## Ir7 Si6 U4 (Im-3m)
r²SCAN results
largest local moment: 2.01 μ_B
magnetization: 0.00 T
absolute spin polarisation at the Fermi level: 0.0 %
energetic preference for ferromagnetism over the lowest-lying alternative ordering: -22 meV per magnetic atom